Q: What does r²SCANh give for Zn2GaO2N in Cmc21?
A: The computed electronic band gap is 2.19 eV.